Computed values

tetragonal Th₄N₄I₃Br (space group I4mm)
functional: PET-MAD-S 1.6 (machine-learned potential)
enthalpy of formation: -2.1 eV per atom

tetragonal Ru₃WTa₄ (space group I4/mmm)
functional: SCAN
enthalpy of formation: -0.4 eV per atom

trigonal La₂CaSe₃ (space group P3̄m1)
functional: DFT (r2SCAN)
enthalpy of formation: -2.3 eV per atom

tetragonal Ga₃B₄P₇ (space group I4̄m2)
functional: DFT (r2SCAN)
enthalpy of formation: -0.3 eV per atom

orthorhombic Sn₃Si₂C₃ (space group Fmm2)
functional: vdW-DF2
enthalpy of formation: 0.6 eV per atom

monoclinic ordered Bi₂Te₀.₅Se₂.₅ (space group Cm)
functional: r2SCAN+D3(BJ)
enthalpy of formation: -0.4 eV per atom

ScZn2In (space group P4/mmm)
functional: DFT (PBEsol)
enthalpy of formation: -0.3 eV per atom

tetragonal Ga₂Ag₂Pt₃Pd (space group I4mm)
functional: DFT (r2SCAN)
enthalpy of formation: -0.4 eV per atom

rhombohedral ZnCaBr₂ (space group R3̄m)
functional: WC
enthalpy of formation: -1.3 eV per atom

CaLaZnNbO6 (space group P1)
functional: hybrid DFT (HSE06)
enthalpy of formation: -2.8 eV per atom

NbMo2CrO6 (space group R3)
functional: MS1
remark: doubtful: it includes the strain energy of another functional's geometry
enthalpy of formation: -1.8 eV per atom

trigonal SnPbK₂P₂ (space group P3m1)
functional: LAK
enthalpy of formation: -0.4 eV per atom